DFT results

compound	system	method	remark	⁷¹Ga quadrupolar coupling constant C_Q [MHz]
amorphous InGaZnO4 of low density (5.53 g/cm³)	Ga atom (bonded to 4 O; to 5 O without the defect; 3.11 Å from the defect) at interstitial H (charge -1; as a hydroxyl; nearest metals Ga at 2.4 Å, Zn at 2.5 Å, Zn at 2.5 Å, Zn at 2.9 Å and Ga at 3.1 Å)	HSE06 on r2SCAN geometries	such values missed their lab check; a learned potential made the glass; it may ionize in a larger cell; metals trap two of the electrons, and in HSE06 such forms are almost never as stable as charge +1; includes a lasting rearrangement of the glass	13.1